Calculated properties

According to LAK on r2SCAN geometries, an O atom (bonded to 1 In, 1 Ga and 1 Zn; to 1 In, 1 Ga and 2 Zn without the defect; 3.78 Å from the defect) at interstitial H (charge -1; as a hydroxyl; nearest metals Ga at 2.5 Å, Ga at 2.6 Å, Zn at 2.6 Å, Ga at 2.8 Å and Zn at 2.9 Å) in amorphous InGaZnO4 generated with a cooling rate of 270 K/ps (remark: such values missed their lab check; a learned potential made the glass; it may ionize in a larger cell; metals trap two of the electrons, and in HSE06 such forms are almost never as stable as charge +1) has a C_Q(¹⁷O) of 3.36 MHz.